ordered AlP0.6As0.4 (#160); PET-OMat-S (machine-learned potential); bulk modulus: 75 GPa
ordered Mg0.25Zn1.75Ge (#215); N12-SX; calculated electronic band gap: 0.0 eV
ordered SrAl0.5Ga1.5S2Se2 (#6); PBEsol; V/N: 25 Å^3/atom
K4Ca2Cd2BiSb3 (Fmm2); HISS (remark: doubtful); hole conductivity effective mass (directional harmonic mean): 0.349 m0